First-principles data

Q: What does r2SCAN+SOC give for orthorhombic Mo3N2W [Pmm2] (+2% uniaxial strain along [001])?
A: The average DOS within approximately ±0.2 eV of the Fermi level is 0.369 states/eV per atom, the energy difference ΔE with respect to the unstrained lattice is 6.936 meV atom⁻¹ and the stress along the uniaxial loading direction (positive for tension) is 9.087 GPa.

Q: What does WC give for tetragonal SrZnO2 (strontium zinc oxide) [P4/mmm]?
A: The average DOS within approximately ±0.2 eV of the Fermi level is 0.087 states/eV per atom.

Q: What does DFT-r2SCAN give for tetragonal GaGeInTe3 [I4mm] (-1% biaxial strain in the (100) plane) (remark: doubtful: the average over energy may be far from the value at the Fermi level itself, and can even change the other way)?
A: The average DOS within approximately ±0.2 eV of the Fermi level is 0.340 states/eV per atom.

Q: What does MS-B86bl give for rhombohedral BNZr3 [R32] (on the lattice of Zr3CN)?
A: The average DOS within approximately ±0.2 eV of the Fermi level is 0.512 states/eV per atom.

Task: estimate the OFR2 result for orthorhombic GeMo2Si [Cmmm] (on the lattice of Ti2SiGe).
Answer: average DOS within approximately ±0.2 eV of the Fermi level 0.910 states/eV per atom and mean carrier speed at the Fermi energy 4.501 10⁵ m/s

Q: What does DFT-HSE06 give for orthorhombic CuNb2 [Fmmm]?
A: The average DOS within approximately ±0.2 eV of the Fermi level is 0.590 states/eV per atom and the mean carrier speed at the Fermi energy is 5.272 10⁵ m/s.

Q: What does DFT-PBEsol give for cubic CCu3In [Pm-3m]?
A: The average DOS within approximately ±0.2 eV of the Fermi level is 0.326 states/eV per atom, the G_Hill is 43.88 GPa, the polycrystalline Young's modulus (Hill) is 119.5 GPa, the c11 is 252.0 GPa, the c12 is 90.01 GPa and the c44 is 28.37 GPa.

Q: What does DFT-PBEsol give for Ni4BC [P4/mmm] (on the lattice of Ag4BC)?
A: The average DOS within approximately ±0.2 eV of the Fermi level is 0.559 states/eV per atom.

Q: What does WC give for Ti4PtZn [Cmmm]?
A: The average DOS within approximately ±0.2 eV of the Fermi level is 0.885 states/eV per atom.

Task: estimate the BEEF-vdW result for orthorhombic AsMoP [Cmc21] (-2.25% biaxial strain in the (001) plane).
Answer: average DOS within approximately ±0.2 eV of the Fermi level 0.166 states/eV per atom, energy difference ΔE with respect to the unstrained lattice 16.49 meV atom⁻¹ and ⟨σ∥⟩ (tension positive) -7.386 GPa

Task: estimate the DFT-HSE06 result for L12-ordered Au3Cu (-1.5% uniaxial strain along [111]).
Answer: average DOS within approximately ±0.2 eV of the Fermi level 0.266 states/eV per atom, mean carrier speed at the Fermi energy 10.09 10⁵ m/s, energy difference ΔE with respect to the unstrained lattice 0.747 meV atom⁻¹ and stress along the uniaxial loading direction (positive for tension) -1.292 GPa

Q: What does DFT (LDA) give for Sc3ZnC [Pm-3m] (remark: doubtful: the average over energy may be far from the value at the Fermi level itself, and can even change the other way)?
A: The average DOS within approximately ±0.2 eV of the Fermi level is 1.515 states/eV per atom.